Co3FeSi8 in Pm-3m, #221 / r²SCAN / calculated density: 5.03 g/cc / ΔE vs. competing phases: 54 meV per atom / cohesive energy Ec: 5.00 eV atom⁻¹ / N(EF): 0.49 per eV per atom
MgLiAs in I-4m2, #119 / r²SCAN / enthalpy of formation: -0.87 eV atom⁻¹
RuHoAsO in P4/nmm, #129 / linear response in r2SCAN / electron-phonon coupling constant λ: 0.21
germanium disulfide in P-4m2, #115 / r²SCAN / G: 14 GPa / modulus of elasticity in tension: 34 GPa; vs measured: GeS2 (amorphous): shear modulus = 6.06 GPa (glass, listed for glass transition range), Young's modulus = 20 GPa
PtOs2Re7 in Amm2, #38 / r²SCAN / K0: 392 GPa
K2SiS4 in P-1, #2, temperature: 300 / Boltzmann equation in the hybrid HSE06 / avg. phonon linewidth/frequency (300 K, BTE, HSE06): 11.51 %
BaPbTi2O6 in P63mc / r2SCANh / average volume per atom: 13.0 Å3/atom
BeSiS3 in C2221, #20 / r²SCAN / enthalpy of formation: -0.89 eV atom⁻¹
nickel bromate in P21, #4, temperature: 300 / HSE06 / 4ph share of the total scattering rate of heat-carrying phonons at 300 K (HSE06 phonon BTE): 34.7 % / phonon mean-free-path at a normalised accumulated thermal conductivity of 0.5 at 300 K (Peierls–Boltzmann equation, HSE06): 14.7 nm
AlRu4TaTiSi in P4/mmm, #123, temperature: 300 / r²SCAN / four-phonon scattering fraction for heat-carrying modes at 300 K from the Boltzmann transport equation with r2SCAN: 3.5 % / Λ50 at 300 K (phonon BTE, r2SCAN): 40.0 nm
ordered CdIn3SnAs0.5P4.5 in P2, #3, (10-3) surface / r2SCAN+rVV10 / specific surface energy: 0.85 J/m2
magnesium nitride in P63/mmc, #194 / r²SCAN / ΔE vs. competing phases: 67 meV per atom
BiLiTe2 in I41/amd, #141 / r2SCAN+rVV10 / net magnetization: 0.00 μB/atom
B1 hafnium carbide, spin-orbit: if heavy / the bands' velocities (r2SCAN, with PBEsol's spin-orbit correction) / ħω_p (r2SCAN, incl. any SOC correction): 3.38 eV
RhNdSe in P63/mmc, #194 / r²SCAN (remark: 4f moments left out) / net magnetization: 0.00 μB/atom
MgLi2B4 in R-3m, #166, spin-orbit: if heavy / r²SCAN / ω_log (r2SCAN, with any SOC correction): 59.4 meV / intrinsic London penetration depth from r²SCAN, with any correction for spin-orbit coupling: 50 nm / clean-limit coherence length (r2SCAN, with any SOC correction): 71 nm / superconducting gap variation across the Fermi surface (r2SCAN, SOC-corrected where applicable): 194 % / r2SCAN λ⟨ω²⟩ with spin-orbit correction where applied: 2536 meV² / thermodynamic critical field Hc at 0 K: 72 mT